epsilon-TaN (10-10) surface (P-62m), slab thickness = 7.5 Å by DFT-PBE -> near-Fermi-level density of states (DOS, window half-width ≈ 0.2 eV) 0.368 states/eV per atom
trigonal SnPb3C2Ge2 (11-20) surface (P3m1), slab thickness = 10.3 Å by DFT-PBE -> near-Fermi-level density of states (DOS, window half-width ≈ 0.2 eV) 0.309 states/eV per atom
naquite (FeSi), Mn substituting for Fe (Mn_Fe), 6.25% Mn substitution by DFT-r2SCAN (remark: doubtful: the cells may be in different spin or electronic states, so their differences needn't come from the stated change) -> a-axis length 4.446 Å, mean distance between the dopant and its 13 nearest neighbours 2.562 Å, ΔV/V (per-atom volumes) 2.827 %
cubic LiBeIrCu (F-43m) by DFT-r2SCAN -> computed bandgap energy 0.00 eV
CoPt2Cu (Pmmm), neutral Pt vacancy, 32-atom cell, from the pure elements by DFT-PBEsol -> ΔEf 2.12 eV
triclinic Hf2ZrSi3N8 (P1) by DFT-PBEsol -> hole eff. mass (directional harmonic avg.) 1.530 m_e, excess enthalpy over a mechanical mixture of R3 Zr3Si3N8 and R3 Hf3Si3N8 0.368 meV atom⁻¹
tetragonal HfZrN2 (P4/mmm) by AM05 -> near-Fermi-level density of states (DOS, window half-width ≈ 0.4 eV) 0.315 states/eV per atom
trigonal GeSiC (11-20) surface (P3m1), slab thickness = 5.0 Å by DFT-PBE -> near-Fermi-level density of states (DOS, window half-width ≈ 0.2 eV) 0.248 states/eV per atom
rhombohedral Al4P3As (R3m), neutral Al on the P site (Al_P) (site 1 of 3), cell size N_atoms = 32 by DFT-PBE -> mean outward NN displacement Δr around the defect 0.151 Å, largest atomic shift in the host crystal 0.212 Å
orthorhombic ZrTiH2 (Pmmm) by DFT-PBE -> a-axis length 3.067 Å, unit-cell edge length b 3.147 Å, c 4.794 Å
HfTiO4, (100) film, roughly 12 angstroms thick, using the ordered phase's crystallographic axes, outermost oxygen atoms replaced by tellurium by DFT-r2SCAN -> computed bandgap energy 0.61 eV
trigonal In2GaSb3 (P3m1), neutral vacant Ga site (Va_Ga), cell size N_atoms = 24 by DFT-PBEsol (remark: doubtful) -> near-Fermi-level density of states (DOS, window half-width ≈ 0.4 eV) 0.307 states/eV per atom
TiPt2TeSSe4, sheet by DFT-HSE06 (remark: doubtful: it includes the strain energy of another functional's geometry) -> enthalpy of mixing from the two-dimensional end members TiPt2S2Se4 and TiPt2Te2Se4 of the same structure type 50.24 meV atom⁻¹
monoclinic W2HfMoS4Se4 (Pm), sheet, number of layers: 1 by DFT (LDA) -> near-Fermi-level density of states (DOS, window half-width ≈ 0.2 eV) 0.400 states/eV per atom
orthorhombic Cd2Hg3Se2Te3 (100) surface (Imm2), slab thickness = 9.0 Å by DFT-PBEsol -> ⟨dNN⟩ 2.676 Å, slab thickness d between the centres of the outermost atoms 7.814 Å, minimum interatomic distance 2.583 Å
tetragonal Zn2GeO4 (I-42d), neutral vacant Ge site (Va_Ge), cell size N_atoms = 28 by DFT-PBE -> total spin magnetic moment of the cell 4 Bohr magnetons, maximum atom-resolved spin moment 0.460 Bohr magnetons